We ran DFT-r2SCAN on Cl in an interstitial position in B4C (Cm) (remark: the spin is unsure; a lower state may be missing; this charge state isn't settled) and found that its local moment on the Cl atom (charge -2, in its PAW sphere) is 0.06 μB.